Computed values

gaseous ScH(OMe)2⁺, doublet, cation of: hydridodimethoxoscandium | ωB97X-D3(BJ) | center–ligand internuclear distance R(Sc–H): 2.579 Å | center–ligand internuclear distance R(Sc–O): 1.794 Å | smallest H–Sc–O bond angle: 114 ° | maximum H-Sc-O angle: 116 ° | bond angle ∠(O–Sc–O): 121 °